Simulation summary

an O vacancy with added NH near the interface of monoclinic HfO2(001) on amorphous SiO2, 0.7 Å into the monoclinic HfO2 from interface 1; HISS (remark: one site in one model; not checked against measurements); passivation reaction energy (negative if exothermic) exchanging atoms with N2 molecules and H2 molecules (Fermi level at mid-gap of monoclinic HfO2): 0.27 eV; passivation reaction energy (negative if exothermic) from NH3, releasing H2 (Fermi level at mid-gap of monoclinic HfO2): 1.49 eV